DFT results

| Formula | Symmetry | System | Theory | Result |
|---|---|---|---|---|
| hexagonal NiSc2SbO6 | P63/m, hexagonal | - | r2SCAN+U+rVV10 | formation energy per atom -2.49 eV atom⁻¹ |
| tetragonal Ni2B(332) slab | I4/mcm, tetragonal | NSP calculation | r²SCAN | vacuum work function 5.06 eV |
| monoclinic In2Ge3Sb2 | Pm, monoclinic | NSP calculation | r2SCAN+rVV10 | density 5.54 g/cm3; cohesive energy (E_coh) 3.34 eV atom⁻¹; electronic density of states at the Fermi level N(EF) 0.007 per eV per atom |
| Sb4As2Te3 | P3m1 | - | r2SCAN+rVV10 | net magnetic moment μ 0.00 μ_B/atom |
| tetragonal Sr3HfO5 | P-4n2, tetragonal | - | r²SCAN | calculated minimum direct band gap 3.91 eV |
| monoclinic Ba2GeO3 | P21/c, monoclinic | - | r²SCAN | formation energy per atom -2.53 eV atom⁻¹ |
| trigonal Ge3MoN4 | P-3m1, trigonal | - | r²SCAN | density 6.06 g/cm3; formation energy with respect to competing phases 22 meV per atom; cohesive energy (E_coh) 4.79 eV atom⁻¹; electronic density of states at the Fermi level N(EF) 0.07 per eV per atom |
| SrFeCuAs2 | P3m1 | - | r²SCAN | maximum atomic magnetic moment μ_max 3.20 Bohr magnetons; saturation magnetisation μ_0M_s 0.00 T; absolute spin polarisation at the Fermi level 0.00 %; energy advantage of parallel spin alignment over the best alternative arrangement -268 meV per magnetic atom |
| triclinic PdTe6O13 | P-1, triclinic | NSP calculation | HSE06+D3 | calculated minimum direct band gap 2.31 eV; density 6.20 g/cm3 |
| ZrNiAg2 | Pmmn | - | r²SCAN | density 8.96 g/cm3; formation energy with respect to competing phases 18 meV per atom; cohesive energy (E_coh) 4.23 eV atom⁻¹; electronic density of states at the Fermi level N(EF) 0.55 per eV per atom |
| Mo3Fe2C | P4132 | - | r²SCAN | formation energy per atom 0.06 eV atom⁻¹ |
| orthorhombic TiCu3P2 | Pmn21, orthorhombic | - | r2SCAN+rVV10 | formation energy per atom -0.43 eV atom⁻¹ |